At the PBEsol level, a ZrBi(100) slab [P4/nmm] (11.9 Å film) shows a vacuum work function of 3.93 eV. According to BLYP, the (100) surface of SrLa5In6 [Immm] (8.3 Å film) has a vacuum work function of 2.44 eV. At the LDA level, a D023 ZrAl3(100) slab [I4/mmm] (4.0 Å film) shows a vacuum work function of 4.09 eV. In experiments on ZrAl3 (phase not stated), the work function is 3.31 eV (1400 K, approximate). At the r²SCAN level, the (11-20) surface of TiNb2N3 [P-6m2] (4.4 Å film) shows a vacuum work function of 3.80 eV. At the r2SCAN+D3(BJ) level, a two-dimensional crystal of ordered MoSe1.5Te0.5 [Pm] (2 layers) (remark: doubtful) shows a vacuum work function of 5.36 eV. At the PBEsol level, a Mg2LaPd2(100) slab [I4/mmm] (4.1 Å film) shows a vacuum work function of 3.49 eV. At the PBEsol level, the (100) surface of HfNb6Mo2 [C2/m] (9.8 Å film) shows a vacuum work function of 3.93 eV. According to PBEsol, a (100)-oriented film of Ba2PtPd (about 11 Å thick (on the ordered crystal's own axes), with Rh for the outermost Pd) has a vacuum work function of 2.47 eV. At the N12 level, a Sc3RhCo2(101) slab [P4/mmm] (11.8 Å film) shows a vacuum work function of 3.16 eV. According to r²SCAN, the neutral point defect V_Sb (6-fold site) in a sheet of ScBiSb2Se6 (20-atom cell) (remark: doubtful) has a vacuum work function of 5.99 eV. According to HISS, a Pd5CuGa6(010) slab [Cmmm] (6.5 Å film) has a vacuum work function of 4.81 eV. According to v2-sregTM, an YbPdBi(110) slab [F-43m] (11.7 Å film) has a vacuum work function of 3.88 eV. At the PBEsol level, a Sc4HfAl2(0001) slab [R-3m] (7.3 Å film) shows a vacuum work function of 2.84 eV. According to rev-vdW-DF2, a sheet of ZrTi3S4Se4 has a vacuum work function of 5.58 eV. At the WC level, a Mn4FePtNi4(110) slab [P4/m] (18.8 Å film) shows a vacuum work function of 3.52 eV. At the SCAN+rVV10 level, a TiGa(001) slab [I41/amd] (14.4 Å film) shows a vacuum work function of 3.78 eV. According to HSEsol, a (010)-oriented film of CaNiAl (about 8 Å thick (on the ordered crystal's own axes), with Co for the outermost Ni) (remark: doubtful: the result may owe much to the strain of another method's geometry) has a vacuum work function of 2.94 eV. According to r2SCAN+SOC, the (110) surface of BaPdZn2 [Cmcm] (11.8 Å film) has a vacuum work function of 3.56 eV. According to r2SCAN+SOC, a Ti5Ru4Ga(110) slab [P4/mmm] (8.7 Å film) has a vacuum work function of 4.63 eV. According to HSE12, a Ti2WAl(110) slab [Fm-3m] (6.7 Å film) has a vacuum work function of 4.68 eV. According to r²SCAN, a MgIrZn(110) slab [I4mm] (17.8 Å film) has a vacuum work function of 4.39 eV. According to r2SCAN+rVV10, a Fe5Ir(101) slab [P4/mmm] (10.7 Å film) has a vacuum work function of 4.19 eV. According to PBEsol, an Au4Cu2Zn3(010) slab [C2/m] (3.8 Å film) has a vacuum work function of 4.60 eV. At the PBEsol level, the (010) surface of Ag5Te2Se [C2/c] (13.4 Å film) shows a vacuum work function of 5.12 eV. According to SOGGA, the (010) surface of TiVO4 [Imm2] (5.6 Å film) has a vacuum work function of 4.59 eV. According to r2SCAN+D3(BJ)-ATM, a ScZrSnC(11-20) slab [P-6m2] (5.0 Å film) has a vacuum work function of 3.22 eV. At the optB88-vdW level, the (010) surface of In2Te [C2/m] (10.9 Å film) shows a vacuum work function of 4.29 eV. According to PBEsol, the (001) surface of NiAu2Sn4 [C2/m] (5.8 Å film) has a vacuum work function of 4.52 eV. At the PBEsol level, a Sr2Ir2Sn(100) slab [C2/c] (9.9 Å film) shows a vacuum work function of 3.09 eV. According to AM05, a Fe5B2(100) slab [Cmmm] (4.3 Å film) has a vacuum work function of 4.01 eV. At the r²SCAN level, a (11-20) film of SrPdSb (about 9 Å thick (on the ordered crystal's own axes), with Bi for the outermost Sb) shows a vacuum work function of 3.87 eV. At the v2-sregTM level, the point defect Br_Te (next to 3 Hf) in a sheet of Hf2TiSe2Te4 (1 in 12) shows a vacuum work function of 4.88 eV.